Simulation summary

ordered Al0.75Ga0.25P (space group #215) / GGA-PBE (remark: doubtful: it includes the strain energy of another functional's geometry) / mixing energy relative to GaP and AlP in the F-43m structure 1.986 meV per atom